Computed values

r²SCAN predicts that TaNbNi (Fddd) has a reflectance (450 nm) of 56 %, a reflectance (550 nm) of 57 %, a reflectance (633 nm) of 59 % and a reflectance (650 nm) of 60 %. r²SCAN gives LaTa₂Ru₂ (I4/mmm) a reflectance (450 nm) of 50 %, a reflectance (550 nm) of 52 %, a reflectance (633 nm) of 52 % and a reflectance (650 nm) of 52 %. r²SCAN gives YRh2Si (P63/mmc) a reflectance (450 nm) of 55 %, a reflectance (550 nm) of 59 %, a reflectance (633 nm) of 61 % and a reflectance (650 nm) of 61 %. r²SCAN gives Y3RhGa3Ge2 (P-62m) a reflectance (450 nm) of 54 %, a reflectance (550 nm) of 50 %, a reflectance (633 nm) of 53 % and a reflectance (650 nm) of 54 %. r²SCAN gives Ti₃GeC₂ MAX phase a reflectance (450 nm) of 47 %, a reflectance (550 nm) of 50 %, a reflectance (633 nm) of 51 % and a reflectance (650 nm) of 52 %. r²SCAN gives Au₅GaSn (P4/mmm) a reflectance (450 nm) of 65 %, a reflectance (550 nm) of 78 %, a reflectance (633 nm) of 82 % and a reflectance (650 nm) of 83 %. r²SCAN predicts that Ni₃Cu₂Ga₈ (Cmmm) has a reflectance (450 nm) of 55 %, a reflectance (550 nm) of 54 %, a reflectance (633 nm) of 58 % and a reflectance (650 nm) of 59 %. r²SCAN predicts that La₂Pt₄BiSb₃ (P-4m2) has a reflectance (450 nm) of 47 %, a reflectance (550 nm) of 52 %, a reflectance (633 nm) of 51 % and a reflectance (650 nm) of 51 %. r²SCAN predicts that AgSb (C2/m) has a reflectance (450 nm) of 55 %, a reflectance (550 nm) of 51 %, a reflectance (633 nm) of 49 % and a reflectance (650 nm) of 50 %. r²SCAN gives Zr₆RuO (P-1) a reflectance (450 nm) of 53 %, a reflectance (550 nm) of 55 %, a reflectance (633 nm) of 55 % and a reflectance (650 nm) of 55 %. r²SCAN gives Ta2AgAl3 (P63/mmc) a reflectance (450 nm) of 49 %, a reflectance (550 nm) of 55 %, a reflectance (633 nm) of 52 % and a reflectance (650 nm) of 52 %. r²SCAN predicts that MoNi12Ge3 (P4/mmm) has a reflectance (450 nm) of 60 %, a reflectance (550 nm) of 65 %, a reflectance (633 nm) of 68 % and a reflectance (650 nm) of 68 %. r²SCAN gives Pt₅TlP (P4/mmm) a reflectance (450 nm) of 57 %, a reflectance (550 nm) of 58 %, a reflectance (633 nm) of 58 % and a reflectance (650 nm) of 57 %. r²SCAN predicts that DyMn₂Si₂ (I4/mmm) has a reflectance (450 nm) of 47 %, a reflectance (550 nm) of 47 %, a reflectance (633 nm) of 49 % and a reflectance (650 nm) of 50 %. r²SCAN gives SrCaNi₈Sn₄ (I422) a reflectance (450 nm) of 37 %, a reflectance (550 nm) of 39 %, a reflectance (633 nm) of 43 % and a reflectance (650 nm) of 45 %. r²SCAN gives La₄RuZn (F-43m) a reflectance (450 nm) of 57 %, a reflectance (550 nm) of 61 %, a reflectance (633 nm) of 64 % and a reflectance (650 nm) of 64 %. r²SCAN predicts that Ca₂CuGa (P2₁/m) has a reflectance (450 nm) of 57 %, a reflectance (550 nm) of 61 %, a reflectance (633 nm) of 66 % and a reflectance (650 nm) of 67 %. r²SCAN predicts that YRhGe₂ (R-3m) has a reflectance (450 nm) of 42 %, a reflectance (550 nm) of 39 %, a reflectance (633 nm) of 48 % and a reflectance (650 nm) of 50 %. r²SCAN gives TiTa6W5 (Immm) a reflectance (450 nm) of 48 %, a reflectance (550 nm) of 47 %, a reflectance (633 nm) of 51 % and a reflectance (650 nm) of 52 %. r²SCAN predicts that Ag₂ZnGa (P4/mmm) has a reflectance (450 nm) of 75 %, a reflectance (550 nm) of 74 %, a reflectance (633 nm) of 76 % and a reflectance (650 nm) of 76 %. r²SCAN predicts that LaY₂Mg₃RhIr₂ (Amm2) has a reflectance (450 nm) of 55 %, a reflectance (550 nm) of 54 %, a reflectance (633 nm) of 53 % and a reflectance (650 nm) of 54 %. r²SCAN predicts that EuPd2Si2 (I4/mmm) has a reflectance (450 nm) of 35 %, a reflectance (550 nm) of 54 %, a reflectance (633 nm) of 67 % and a reflectance (650 nm) of 67 %. r²SCAN predicts that Sc₃FeZn₂ (P4/mmm) has a reflectance (450 nm) of 45 %, a reflectance (550 nm) of 42 %, a reflectance (633 nm) of 41 % and a reflectance (650 nm) of 41 %. r²SCAN gives CaY₅S₆ (C2/m) a reflectance (450 nm) of 20 %, a reflectance (550 nm) of 73 %, a reflectance (633 nm) of 85 % and a reflectance (650 nm) of 86 %.